ordered In0.8Al0.2As0.2Sb0.8 (space group Imm2), (010) face, slab thickness = 9.0 Å by SevenNet-0+D3(BJ) (machine-learned potential) → surface energy 0.53 J/m²
MgSn2Sb2 (space group Cmc21), (010) surface, 8.6 Å film by r2SCAN → surface energy 0.23 J/m²
Sc4Zr intermetallic (space group I4/m), (110) face, slab thickness = 10.1 Å by HSE06 (remark: doubtful: it includes the strain energy of another functional's geometry) → surface energy 1.30 J/m²
TiNi2 intermetallic (space group P6_3/mmc), (10-10) face, slab thickness = 4.1 Å by HSE06 (remark: doubtful: it includes the strain energy of another functional's geometry) → surface energy 2.18 J/m²
Pd8Au intermetallic (space group I4/mmm), (100) face, slab thickness = 12.4 Å by PBEsol → surface energy 1.96 J/m²
Sc2Ni2Zn intermetallic (space group Immm), (010) face, slab thickness = 10.2 Å by LDA (remark: doubtful: it includes the strain energy of another functional's geometry) → surface energy 2.02 J/m²
Ni2CuSn4 intermetallic (space group R-3m), (0001) face, slab thickness = 8.6 Å by LDA (remark: doubtful: it includes the strain energy of another functional's geometry) → surface energy 1.04 J/m²
Mn3N2 (manganese nitride) (space group R-3c), (0001) face, slab thickness = 9.1 Å by r2SCAN+rVV10 (remark: doubtful: it includes the strain energy of another functional's geometry) → surface energy 1.48 J/m²